formula	case	method	remark	result
V_Si near the interface of Al₂O₃ on the 4H polytype of SiC, (0001) face	5.9 Å into 4H-SiC from interface 1 (Si face, (0001), 4H-SiC/Al₂O₃), site bonded to 4 C	HSE06 hybrid DFT	one site in one model; the defect moves or rebonds away from this site; this method missed its lab check	thermodynamic charge-state transition energy (+1/0) measured from the valence band top of amorphous Al₂O₃ 3.55 eV; separation between the amorphous Al₂O₃ conduction-band edge and the +1/0 trap level, EC − Et 1.89 eV; trap energy ET − EV for the 0/-1 transition, with EV of 4H-SiC 2.08 eV; 0/-1 ionization level below the CBM of 4H-SiC 1.05 eV; thermodynamic charge-state transition energy (0/-1) measured from the valence band top of amorphous Al₂O₃ 3.58 eV; separation between the amorphous Al₂O₃ conduction-band edge and the 0/-1 trap level, EC − Et 1.86 eV
extra O atom at an interstitial site near the amorphous Al₂O₃/amorphous SiO₂ interface	0.3 Å into the amorphous SiO2 from interface 2, bonded to 1 Al + 1 O + 1 Si at charge 0, bonded to 3 Al at charge -2	HSE06 hybrid DFT	one site in one model; a metastable level; its depth differs with its charge; this method missed its lab check	thermodynamic charge-state transition energy (0/-1) measured from the valence band top of amorphous Al₂O₃ 2.20 eV; separation between the amorphous Al₂O₃ conduction-band edge and the 0/-1 trap level, EC − Et 3.24 eV; thermodynamic charge-state transition energy (0/-1) measured from the valence band top of amorphous SiO₂ 2.68 eV; separation between the amorphous SiO₂ conduction-band edge and the 0/-1 trap level, EC − Et 4.79 eV; thermodynamic charge-state transition energy (-1/-2) measured from the valence band top of amorphous Al₂O₃ 1.62 eV; separation between the amorphous Al₂O₃ conduction-band edge and the -1/-2 trap level, EC − Et 3.82 eV